First-principles data

| Crystal | Symmetry | Method | net spin moment [μB per atom] |
|---|---|---|---|
| manganese iridium platinum telluride (Mn₅Ir₂PtTe₂) | P4/nmm | GGA-PBE | 0.0 |